Calculated properties

## Nb3Mo13 (space group Amm2)
MACE-MPA-0 (machine-learned potential) results
B_0: 296 GPa

## Cs5CuAs2 (space group No. 166)
MACE-MPA-0 (machine-learned potential) results
softest optical mode frequency at q = 0 (negative if unstable): 19.86 cm⁻¹

## HfZr7 (space group Immm), +1.2% biaxial strain in the (100) plane
DFT (PBEsol) results
volume: 22.6 Å³ per atom

## Ni7Ge (space group No. 225)
HSE06 hybrid DFT results
calculated E_g: 0.00 eV

## BeCu2PbSe4 (space group No. 39)
MACE-MPA-0 (machine-learned potential) results
G_H: 17.31 GPa
Young's modulus E in the Hill approximation: 46.85 GPa
highest phonon frequency at q = 0 for the cell used in the calculation: 465.0 cm⁻¹
energy per atom referenced to the I-42m atomic arrangement: 4.881 meV per atom
Poisson's ratio (Hill): 0.353
longitudinal wave velocity of the polycrystalline aggregate: 3.573 km/s

## Ti2FeCu9 (space group No. 123)
PET-OMat-S (machine-learned potential) results
volume: 12.8 Å³ per atom

## LaNiAs2 (space group No. 129), under biaxial strain of +2% in the (001) plane
optB88-vdW results
calculated E_g: 0.00 eV

## Ti6AlGa2N3 (space group No. 12), at the lattice parameters of Zr6AlGa2N3
HSE06 hybrid DFT results
calculated E_g: 0.00 eV